DFT results

* bare Ru(0001) surface, surface Ru atom (bonded to 9 Ru, and to Hf of the adsorbate; level with the adsorbate-free surface's top heavy atom) beside intact adsorbed HfF4, surface coverage 0.99 nm⁻²: r2SCAN+rVV10 minimum Ru–Ru bond length 2.55 angstrom, longest Ru-Ru bond distance 2.84 angstrom, Ru–Hf bond length to the adsorbate 2.64 angstrom